Calculations on Co8LaP5 [Pmmn] with DFT (r2SCAN) yield a largest magnetic moment from the spin density integrated over an atomic sphere of 1.34 μB and an energy difference E_non-AM − EAM between the most stable non-altermagnetic and altermagnetic orders of -7.7 meV per magnetic atom.